Simulation summary

DFT (r2SCAN) run on tetragonal AuNi2FeN (space group P4/mmm) finished: net magnetization = 0.0 Bohr magnetons per atom
r2SCAN+U+rVV10 run on tetragonal CuCa2O2Br2 (space group I4/mmm) finished: net magnetization = 0.0 Bohr magnetons per atom
DFT (r2SCAN) run on monoclinic Co3FeP4 (space group Pm) finished: net magnetization = 0.0 Bohr magnetons per atom
r2SCAN+U run on rhombohedral PuRb6I8 (space group R-3) finished: net magnetization = 0.4 Bohr magnetons per atom
r2SCAN+U run on Cs2RbV3F12 (space group P-1) finished: net magnetization = 0.3 Bohr magnetons per atom
r2SCAN+U run on orthorhombic CrCaTlF6 (space group Imma) finished: net magnetization = 0.3 Bohr magnetons per atom
r2SCAN+U run on monoclinic MoYCa2O6 (space group P2_1/c) finished: net magnetization = 0.1 Bohr magnetons per atom
DFT (r2SCAN) run on tetragonal PuOSe (space group P4/nmm) finished: net magnetization = 0.0 Bohr magnetons per atom
r2SCAN+U run on monoclinic CrCu3F8 (space group C2) finished: net magnetization = 0.1 Bohr magnetons per atom
DFT (r2SCAN) run on triclinic BaCuC2O6 (space group P-1) finished: net magnetization = 0.0 Bohr magnetons per atom
DFT (r2SCAN) run on orthorhombic RhV3 (space group Immm) finished: net magnetization = 0.0 Bohr magnetons per atom
r2SCAN+U run on orthorhombic FeBaF4 (space group Cmc2_1) finished: net magnetization = 0.0 Bohr magnetons per atom